r2SCAN on r2SCAN+rVV10 geometries gives a C atom (bonded to H, O and C) of intact adsorbed benzaldehyde on hydroxylated monoclinic HfO2(-111), with 2.3 terminal OH and 2.3 bridging OH per nm² (coverage 0.76 per nm²) a net Bader charge of the carbon atom in the ground state of 0.90 e.

r2SCAN on r2SCAN+rVV10 geometries gives a C atom (bonded to 2 H, C and Al; one of 3 alike) of intact adsorbed AlEt3 on silanol-terminated SiO2 (α-cristobalite, (101) face) with 4.9 single ≡Si–OH sites per nm² (surface concentration Γ = 0.61 nm⁻²) a net Bader charge of the carbon atom in the ground state of -0.58 e, a C Bader charge (core-hole state, incl. hole charge) of -1.27 e, an adsorbate's uptake of Bader electrons in response to core ionisation (overstates the charge transfer) of 0.06 and a difference between the highest and lowest initial-state C 1s shifts of like atoms of 0.44 eV.

r2SCAN on r2SCAN+rVV10 geometries predicts that a C atom (in C2H6NSi; bonded to 3 H and N; one of 2 alike) of reacted SiH3(NMe2) (split into C2H6NSi (on Ru) and 3 × H (on Ru)) on bare Ru(0001) surface (surface concentration Γ = 0.99 nm⁻²) (remark: other products may be lower; the hole is probably overscreened in this small cell; a charge-transfer final state, so the main line may lie higher) has a C Bader charge (core-hole state, incl. hole charge) of -0.73 e and an adsorbate's uptake of Bader electrons in response to core ionisation (overstates the charge transfer) of 0.56.

r2SCAN on r2SCAN+rVV10 geometries gives a C atom (in C8H10O2Ru; bonded to O and Ru; one of 2 alike) of the adsorbed product of the step Ru(dmbd)(CO)3 → Ru(dmbd)(CO)2* + CO (dmbd = 2,3-dimethylbutadiene) on NH2- and NH-covered beta-phase Si3N4(0001) (6.0 and 6.0 per nm², respectively) (surface concentration Γ = 0.67 nm⁻²) (remark: the product may have lower forms) a net Bader charge of the carbon atom in the ground state of 0.91 e, a C Bader charge (core-hole state, incl. hole charge) of 0.34 e, an adsorbate's uptake of Bader electrons in response to core ionisation (overstates the charge transfer) of 0.14 and a difference between the highest and lowest initial-state C 1s shifts of like atoms of 0.14 eV.

r2SCAN on r2SCAN+rVV10 geometries predicts that a C atom (bonded to 3 H and N; one of 4 alike) of intact adsorbed SiH2(NMe2)2 on pristine NiAl (110) facet (surface concentration Γ = 1.08 nm⁻²) (remark: the hole is probably overscreened in this small cell) has a C Bader charge (core-hole state, incl. hole charge) of -0.77 e and an adsorbate's uptake of Bader electrons in response to core ionisation (overstates the charge transfer) of 0.56.

r2SCAN on r2SCAN+rVV10 geometries gives a C atom (bonded to O and W; C-O 1.14 Å, C-W 2.06 Å; one of 3 alike) of intact adsorbed W(CO)6 on bare Si(100), with buckled dimers (p(2×2)) (coverage 0.85 per nm²) (remark: at best metastable, as a reacted form is lower) a net Bader charge of the carbon atom in the ground state of 0.90 e and a difference between the highest and lowest initial-state C 1s shifts of like atoms of 0.10 eV.

r2SCAN on r2SCAN+rVV10 geometries gives a C atom (in CH3; bonded to 3 H, and to Si of the surface; 1.5 Å above the adsorbate-free surface's top heavy atom) of reacted GaMe3 (split into CH3Ga (on Ni and Si) and 2 × CH3 (on Si)) on bare NiSi(010), in the setting Pnma, whose b is the shortest axis (coverage 0.89 per nm²) (remark: the thin slab distorts; the surface is metastable, as it has a lower form; other products may be lower) a net Bader charge of the carbon atom in the ground state of -0.71 e, a C Bader charge (core-hole state, incl. hole charge) of -1.41 e and an adsorbate's uptake of Bader electrons in response to core ionisation (overstates the charge transfer) of 0.44.

r2SCAN on r2SCAN+rVV10 geometries predicts that a C atom (in C9H17HfN2; bonded to 3 H and N; one of 4 alike) of reacted HfCp(NMe2)3 (split into C9H17HfN2 (on Mo and O) and C2H6N (on Mo)) on Mo(110) surface with a 1/2 ML (2×1) oxygen overlayer in threefold sites (surface concentration Γ = 0.89 nm⁻²) (remark: other products may be lower) has a net Bader charge of the carbon atom in the ground state of 0.29 e, a C Bader charge (core-hole state, incl. hole charge) of -0.81 e, an adsorbate's uptake of Bader electrons in response to core ionisation (overstates the charge transfer) of 0.47 and a difference between the highest and lowest initial-state C 1s shifts of like atoms of 0.25 eV.

DFT-r2SCAN predicts that the C–vacancy complex in metallic rhodium (space group Fm-3m, #225) (C coordinated by 5 Rh) has a Bader charge on C of -0.50 e and a Bader atomic volume of carbon of 8.0 Å^3.

r2SCAN on r2SCAN+rVV10 geometries predicts that a C atom (in C6H19AlN3; bonded to 3 H and N; C-N 1.48 Å; one of 2 alike) of reacted Al(NMe2)3 (turned into C6H19AlN3 (with H from the slab, on Al and O)) on amorphous Al2O3 with 7.2 OH per nm² (coverage 0.90 per nm²) (remark: one small patch, and a learned potential made the glass; the surface is metastable, as it has a lower form; other products may be lower) has a net Bader charge of the carbon atom in the ground state of 0.32 e, a C Bader charge (core-hole state, incl. hole charge) of -0.76 e, an adsorbate's uptake of Bader electrons in response to core ionisation (overstates the charge transfer) of 0.10 and a difference between the highest and lowest initial-state C 1s shifts of like atoms of 0.25 eV.

DFT-r2SCAN predicts that a C atom (bonded to 5 Ti at 2.06 to 2.10 Å and 1 Al at 2.07 Å; bonded to the added Al; 1.9 Å into the electrode from the electrode's outer plane) at Al on Ti's site (in the electrode's outer plane) in a stack of HfO2 (amorphous) contacted on both sides by Ti3AlC(001) (remark: one small model of the interface; the stack's own moments are left out) has a ground-state net Bader charge on the carbon atom of -2.56 e.

r2SCAN on r2SCAN+rVV10 geometries predicts that a C atom (in CH3; bonded to 3 H, and to Ga of the surface) of reacted InMe3 (split into CH3In (on Ga and N), CH3 (on N) and CH3 (on Ga)) on pristine GaN (10-10) facet (surface concentration Γ = 1.01 nm⁻²) (remark: other products may be lower) has a net Bader charge of the carbon atom in the ground state of -0.37 e, a C Bader charge (core-hole state, incl. hole charge) of -1.23 e and an adsorbate's uptake of Bader electrons in response to core ionisation (overstates the charge transfer) of 0.36.